When a neutral Se vacancy (site 1 of 3) in Ge4SSe3 (P21/m) (32-atom cell, from the pure elements) is calculated with LAK (remark: doubtful: it includes the strain energy of another functional's geometry), the formation energy is 1.96 eV.
When the (001) face of monoclinic magnesium ruthenium oxide (MgRuO4) (P21/c) (film thickness 5.0 Å) is calculated with PBEsol, the calculated band gap is 0.24 eV.
We ran HISS on the (001) surface of Hf6MnZn5 (Immm) (6.8 Å film) and found that its work function is 4.61 eV.
We ran r2SCAN+rVV10 on monoclinic tin lead selenide (SnPb3Se4) (Cm) (remark: doubtful: it includes the strain energy of another functional's geometry) and found that its formation energy is -0.61 eV per atom.
We ran PBEsol on tetragonal LaBiO2Br2 (P4mm) and found that its calculated band gap is 2.05 eV.
When Ba4HfSnRu2O12 (R-3m) is calculated with r²SCAN, the density of states within about 0.4 eV of the Fermi level is 0.180 states/eV per atom, the spin polarisation near the Fermi level is -96.45 %, the largest spin moment on one atom is 1.447 μB and the energy of mixing from Ba4HfRu3O12 and Ba4HfSn3O12 in the R-3m structure is 43.02 meV/atom.
We ran r²SCAN on the (110) face of orthorhombic ruthenium tungsten oxide (RuWO5) (Amm2) (film thickness 4.0 Å) and found that its surface energy is 1.06 J/m².
We ran PET-OMAD-S (machine-learned potential) on monoclinic Mg2Cd2ZnS3Se2 (Cm) and found that its volume is 23.9 Å³ per atom.
We ran HSE06 on a neutral Ag antisite on the S site (AgS) (5-fold site) in rhombohedral silver bismuth zirconium sulfide (Ag3Bi3ZrS8) (R-3m) (30-atom supercell, referenced to the pure elements) (remark: doubtful: it includes the strain energy of another functional's geometry) and found that its formation energy is 2.58 eV.
When W substituting for Ti in ZrTiSe4 (P2/m) (1 in 4) is calculated with vdW-DF-cx (remark: doubtful: it includes the strain energy of another functional's geometry), the substitution energy is 3.32 eV.
When a neutral Au self-interstitial (Au(i)) in trigonal Au-Cu-Sn compound AuCu2Sn3 (P-3m1) (36-atom supercell, referenced to the pure elements) is calculated with optB88-vdW (remark: doubtful: it includes the strain energy of another functional's geometry), the formation energy is 1.09 eV.
When the (10-10) surface of CaPd2Sn (P63/mmc) (7.9 Å film) is calculated with HSE12, the work function is 3.40 eV.
When Zr2TiVTe8 (C2/m) is calculated with v2-sregTM, the magnetic moment is 0.12 μB per atom.
We ran HSE06 on Ga at the In position (GaIn) in rhombohedral indium tin antimonide (InSnSb2) (R-3m) (1-in-7 replacement) (remark: doubtful: it includes the strain energy of another functional's geometry) and found that its substitution energy is 0.23 eV.
In the lab, Ag (Fm-3m) shows a mean surface energy of 1.14 J/m² (crystal-vapor). When the (10-11) surface of 4H-Ag (P63/mmc) (4.2 Å film) is calculated with SCC-DFTB (tight binding), the surface energy is 1.14 J/m².
We ran AM05 on a neutral Co-on-Y antisite in YMnCo4 (F-43m) (24-atom cell) and found that its density of states within about 0.4 eV of the Fermi level is 1.199 states/eV per atom, its spin polarisation near the Fermi level is -62.00 % and its largest spin moment on one atom is 3.566 μB.
We ran vdW-DF3-opt2 on Cu substituting for Mg in Li2Mg2BiAs (P-4m2) (1 in 8) and found that its calculated widest gap near the Fermi level is 0.242 eV and its calculated gap between filled and empty levels is 0.000 eV.
In the lab, SrCO3 (strontianite, Pnma) shows a formation enthalpy of -1218 kJ/mol (298 K). We ran r2SCAN+D4 on orthorhombic SrCO3 (strontium carbonate) (Ama2) and found that its formation energy is -2.43 eV per atom.
We ran MACE-MPA-0 (machine-learned potential) on tetragonal Ca-Rh-Pt-Ga compound CaRhPtGa2 (P4/nmm) and found that its elastic constant C44 is 25.98 GPa, its Poisson's ratio (Hill average) is 0.369, its longitudinal speed of sound in a polycrystal is 3.735 km/s, its transverse speed of sound in a polycrystal is 1.701 km/s and its elastic Debye temperature is 214.2 K.
We ran HSEsol on the (010) face of orthorhombic CsVO3 (cesium metavanadate) (Pbcm) (film thickness 6.1 Å) and found that its calculated smallest direct gap is 4.636 eV.
When P at the Se position (PSe) (site 3 of 4) in trigonal In8Te3Se4S (P3m1) (1-in-12 replacement) is calculated with SCAN+rVV10 (remark: doubtful: the moment doesn't fit the electron count, so bands are partly filled on this k-mesh), the net spin moment of the cell is 0.556 μB and the largest spin moment on one atom is 0.095 μB.
We ran rev-vdW-DF2 on monoclinic Ga4TeSe2S (P2/m) and found that its volume is 25.7 Å³ per atom.
We ran PBEsol on orthorhombic strontium calcium hafnium oxide (SrCa5HfO8) (Immm) and found that its electron effective mass is 0.68 electron masses.
We ran PBEsol on the (001) face of tetragonal ytterbium nickel phosphide (YbNi4P2) (P42/mnm) (film thickness 5.3 Å) and found that its work function is 4.08 eV.
We ran r²SCAN on Ag at the Rh position (AgRh) (next to 8 Cu and 4 Rh) in tetragonal Rh-Cu compound Rh3Cu4 (I4/mmm) (Ag doping level: 6.67%) and found that its lattice constant a is 2.691 Å, its lattice constant c is 24.41 Å, its mean distance from the doped site to its 12 nearest neighbours is 2.662 Å and its change in volume per atom is 0.653 %.
When the neutral N vacancy (VN) in wurtzite indium nitride (36-atom supercell, In-rich conditions) is calculated with PBEsol, the formation energy is 1.50 eV.
When La at the Nb position (LaNb) in WC-type niobium nitride (P-6m2) (1-in-18 replacement) is calculated with PBEsol, the density of states within about 0.4 eV of the Fermi level is 0.230 states/eV per atom.
When the (100) face of monoclinic lead cadmium sulfide (Pb5CdS6) (C2/m) (film thickness 10.1 Å) is calculated with HISS+SOC (remark: doubtful: it includes the strain energy of another functional's geometry), the surface energy is 0.32 J/m².
When a neutral Te vacancy in Cu2Te (C2/m) (24-atom cell, Te-rich) is calculated with r2SCAN+D3(BJ), the formation energy is 2.06 eV.
When monoclinic Te3SeO8 (C2) is calculated with MACE-MPA-0 (machine-learned potential), the highest zone-centre vibration of the computed cell is 744.0 cm⁻¹.
We ran PBEsol on Zn at the Cu position (ZnCu) in cubic Rh-Cu-Al compound Rh2CuAl (Fm-3m) (1-in-8 replacement) and found that its substitution energy is -1.13 eV.
When In substituting for Ti in TiCoSi (P-62m) (1 in 9) is calculated with r²SCAN, the lattice constant a is 6.003 Å, the lattice constant c is 3.715 Å, the mean distance from the doped site to its 15 nearest neighbours is 2.841 Å and the change in volume per atom is 1.448 %.